First-principles data

crystal & space group & case & functional & result \\
\hline
GaMn & #166 & - & r²SCAN & compression modulus 82 GPa \\
CuGeO3 & P21/m & - & HSE06, on the structure from r2SCAN+U+rVV10, of the electrons alone, at long wavelengths & refractive index from the HSE06 hybrid functional 1.876; Δn (HSE06) 0.237 \\
(010)-oriented SnMgCuNaS4 surface & #7 & - & r²SCAN & specific surface energy 0.16 J m⁻² \\
Ga5CuSe4 & #82 & - & HSE06 & calculated minimum direct band gap 1.23 eV; calculated band gap including spin-orbit coupling 1.16 eV \\
NaLiMgSiTe4 & I-4 & - & r²SCAN & ΔEf -0.76 eV per atom \\
Si5O4Se6 & #84 & - & r²SCAN & crystallographic density Dx 1.51 g/cc; energy relative to competing phases 67 meV per atom; E_coh per atom 4.78 eV per atom \\
FeSb8B7F64 & #6 & - & r2SCAN+rVV10 & ΔEf -2.57 eV per atom \\
(01-11)-oriented MgSrBa2Si2O8 surface & #164 & - & r²SCAN & specific surface energy 0.82 J m⁻² \\
ordered Cd0.0625Zn0.9375 & #187 & - & r²SCAN & crystallographic density Dx 7.49 g/cc; energy relative to competing phases 26 meV per atom; E_coh per atom 1.42 eV per atom; D(EF) 0.20 per eV per atom \\
LaSr12Ba4AsS16 & #2 & - & r2SCAN+rVV10 & average volume per atom 28.7 Å3/atom \\
CuGd15O24 & #148 & - & r²SCAN & compression modulus 137 GPa \\
Sr16UTa6TcO24N8 & P1 & - & r²SCAN & crystallographic density Dx 6.61 g/cc; energy relative to competing phases 66 meV per atom; E_coh per atom 6.16 eV per atom \\
Sn3Sb2Te3 & #31 & - & r2SCAN+rVV10 & average volume per atom 32.0 Å3/atom \\
W7N8 & Cmmm & - & r²SCAN & average volume per atom 11.5 Å3/atom \\
BaSn3O4 & P-62c & - & r²SCAN & calculated energy band gap 2.18 eV \\
BaLaPd2 & P21/m & - & r²SCAN & elongation of the Wulff shape 1.12; flatness of the crystal's equilibrium form 1.12; area fraction of the dominant facet family in the Wulff shape 28 %; average surface energy of the equilibrium crystal shape 0.62 J m⁻²; energy of formation for a particle 5 nanometres in size -0.530 eV per atom; sphericity Ψ of the equilibrium particle shape 0.91 \\
K3LaF6 & P21/c & - & r²SCAN & compression modulus 30 GPa \\
Sc2V2O7 & Fd-3m & - & r²SCAN & modulus of elasticity in shear 99 GPa; elastic modulus (E) 259 GPa \\
IrAsSe & #198 & - & r²SCAN & ΔEf -0.61 eV per atom \\
Zr21Th6C26 & #225 & - & PBEsol & crystallographic density Dx 8.07 g/cc; energy relative to competing phases 99 meV per atom; D(EF) 0.26 per eV per atom \\
(103)-oriented chalcopyrite zinc tin arsenide surface & - & - & r2SCAN+rVV10 & specific surface energy 0.89 J m⁻² \\
BaGe2 (barium digermanide) & #212 & - & r²SCAN & compression modulus 47 GPa \\
(0001)-oriented CrAlNiGeO6 surface & #146 & - & r2SCAN+U & specific surface energy 1.59 J m⁻² \\
SrZnO2 (strontium zinc oxide) & #122 & (110)-oriented surface & r²SCAN & specific surface energy 0.83 J m⁻² \\